Simulation summary

Within r2SCAN, Ir on Al's site in Al8SbAs7 (space group F-43m) (an ordered alloy, on the 16e site with 3 As + 1 Sb neighbours at a mean 2.49 Å) (remark: the spin is unsure) is found to have a number of unpaired electrons per defect of charge +2 of 0.0, a number of unpaired electrons per defect of charge +1 of 1, a number of unpaired electrons per defect of charge -1 of 1, a μ_Ir in the PAW sphere at defect charge state q = +1 of 0.41 μ_B and a μ_Ir in the PAW sphere at defect charge state q = -1 of 0.46 μ_B. Within r2SCAN, a Bi_Si center in zircon-type ZrSiO4 is found to have a number of unpaired electrons per defect of charge +1 of 0.0, a number of unpaired electrons per defect of charge 0 of 1, a number of unpaired electrons per defect of charge -1 of 0.0 and a μ_Bi in the PAW sphere at defect charge state q = 0 of 0.20 μ_B.